Calculated properties

Within HSE, Er2CoSbI2 (P3m1) (remark: 4f levels left out) is found to have a calculated Eg^dir of 1.49 eV and a calculated energy gap including spin-orbit interaction of 1.07 eV. Within HSE06+D3, Rb2AsSe2 (C2/m) is found to have a calculated Eg^dir of 2.05 eV and a crystallographic density Dx of 4.06 g/cm³.